Calculated properties

r²SCAN run on Y4Co3Zn (Pmm2), neutral Zn-on-Co antisite (site 2 of 3), 32-atom cell finished: largest shift of a host atom = 0.084 Å
GGA-PBEsol run on Fe3LaBa2O9 (No. 164) finished: density of states within about 0.4 eV of the Fermi level = 0.329 states/eV per atom, spin polarisation near the Fermi level = -45.60 %, largest spin moment on one atom = 2.739 μB
HSE run on Cd2MgSe3 (No. 8), phosphorus-on-selenium substitution (PSe) (site 2 of 6), 1 of 12 replaced (remark: doubtful: the run may have ended in a false, metastable or unconverged electronic or spin state) finished: theoretical widest gap near the Fermi level = 1.719 eV, net spin moment of the cell = 0.000 μB, largest spin moment on one atom = 0.000 μB
r2SCAN+SOC run on Ga4Pt6La (No. 187), silicon-on-gallium substitution (SiGa) (9-fold site), 1 of 12 replaced finished: density of states within about 0.4 eV of the Fermi level = 0.395 states/eV per atom
DFT-LDA run on Sc5Ge2Te2 (No. 64), arsenic-on-germanium substitution (AsGe), 1 of 8 replaced (remark: doubtful: it includes the strain energy of another functional's geometry) finished: substitution energy = -0.80 eV
HSE06+D3(BJ) run on ZrBrCl (No. 160), ultrathin sheet, 4 layers thick finished: electron effective mass = 0.79 electron masses
MACE-MPA-0 (machine-learned potential) run on SnPb3SSe3 (No. 1), neutral antisite selenium on the tin sublattice (SeSn), 32-atom supercell, elemental reference states finished: formation energy = 1.72 eV
PET-OMat-S (machine-learned potential) run on Zn2IrRuScMg (No. 1) finished: bulk modulus = 122 GPa
r2SCAN+D3(BJ)-ATM run on Te3Se4 (No. 12), neutral selenium vacancy (VSe) (3-fold site), supercell size: 35 atoms, chemical potential limit: Te-rich (remark: doubtful: it includes the strain energy of another functional's geometry) finished: formation energy = 0.42 eV
HSE run on FeAuZn (P4/nmm) finished: density of states within about 0.4 eV of the Fermi level = 0.321 states/eV per atom, spin polarisation near the Fermi level = -28.67 %, largest spin moment on one atom = 3.134 μB
HSE run on Al2Sr3Ge2 (No. 71), (010) surface plane, 9.6 Å thick film finished: density of states within about 0.2 eV of the Fermi level = 0.389 states/eV per atom
WC run on RhKSe2 (No. 160), (11-20) surface plane, 5.7 Å thick film finished: electron affinity = 3.21 eV